formula & case & method & remark & result \\
\hline
clean Ge(100)-p(2×2) with buckled dimers & C atom (in C6H14N; bonded to 3 H and C; one of 4 alike) of the adsorbed product of the step SiH3(NiPr2) → SiH3* + NiPr2*, surface coverage 0.78 nm⁻² & PBEsol ΔSCF on r2SCAN+rVV10 geometries & its lab check passed, but had no case like this; the product may have lower forms & EB(C 1s) (adsorbate-free surface E_vac = 0, calibrated to one experimental line) 289.18 eV \\
ligand dissociation over Al-terminated Ni2Al3(10-11) (*Ni(CH3N(CH3)CH2C(CH3)O) → *Ni + *CH3N(CH3)CH2C(CH3)O) & - & harmonic transition-state theory on optB88-vdW//rev-vdW-DF2 & the same calculation in rev-vdW-DF2 missed its lab check on barriers; the saddle has no imaginary mode on a rigid slab; an earlier saddle may be higher & log10 of the forward rate constant in s⁻¹ at 200 °C 3.6; log10 of the forward rate constant in s⁻¹ at 300 °C 5.0; log10 of the forward rate constant in s⁻¹ at 400 °C 6.1 \\